Simulation summary

Calculations on a shorted MIM structure with cobalt-terminated CoAl(001) plates and a (001)-oriented P4mm PbZr0.5Ti0.5O3 insulator (17 cation planes thick, ending in (Zr,Ti)O2, ordered alloy, CsCl-type CoAl strained to fit the film, abrupt single-domain model, planes counted from the interface that the polarization points away from) with r2SCAN+rVV10 (remark: not checked against measurements) yield an average Bader charge of the cations in cation plane 13 of 2.46 e, an average Bader charge of the cations in cation plane 14 of 1.40 e, an average Bader charge of the cations in cation plane 15 of 2.46 e, an average Bader charge of the cations in cation plane 16 of 1.39 e and an average Bader charge of the cations in cation plane 17 of 2.10 e.